Simulation summary

LDA gives TaTlK2Se4 (#121) (-3.6% biaxial strain parallel to (001), zero out-of-plane strain) a computed band-gap energy of 1.9 eV.
HSE predicts that chalcopyrite lithium selenoindate has a computed band-gap energy of 2.6 eV. As measured, LiInSe2 (Pna21) has a band gap of 2.86 eV.
r²SCAN+D3(BJ) predicts that CuCsC2 (#131) (uniaxial strain ∥ [110]: +1.5%) has a computed band-gap energy of 1.8 eV.
rev-vdW-DF2 gives GaInGe2O7 (#74) a computed band-gap energy of 1.3 eV.
TM predicts that BaSrAuSb (F-43m) has a computed band-gap energy of 0.6 eV.
r²SCAN+D3(BJ) gives GeAsSe (#52) (under biaxial strain of +1.5% in the (001) plane) a computed band-gap energy of 1.7 eV.
PBEsol+D3(BJ) predicts that Al5PAsSb3 (#44) (under 1 GPa pressure) has a computed band-gap energy of 0.9 eV.
PBEsol+DMFT predicts that GaV3O6 (#146) (fixed ScV3O6 cell) has a computed band-gap energy of 0.6 eV.